Simulation summary

Task: estimate the r2SCAN meta-GGA result for ordered Mg<sub>0.5</sub>Zn<sub>0.5</sub>O (P3m1) (remark: doubtful: it includes the strain energy of another functional's geometry).
Answer: formation energy -2.30 eV per atom

Task: estimate the r2SCAN+SOC result for Sc<sub>3</sub>Au<sub>2</sub>Zn<sub>2</sub>Ge<sub>2</sub> (Cm).
Answer: formation energy -0.70 eV per atom